DFT results

bulk SnO2 (P42/mnm) in which Ta substitutes for 4.17 mol% of the Sn (dopant density 1.1×10²¹ cm⁻³), periodic array of neutral dopants, at the undoped r2SCAN lattice, no spin-orbit coupling; HSE06 on r2SCAN geometries (remark: not checked against measurements); mean energy of the lowest Ta d level in the conduction band (above the valence band edge): 4.58 eV; bottom of the lowest Ta d level in the conduction band (above the valence band edge): 4.55 eV; top of the lowest Ta d level in the conduction band (above the valence band edge): 4.60 eV; filling of the lowest Ta d level in the conduction band: 0.0 %; share on Ta of the lowest Ta d level in the conduction band: 60 %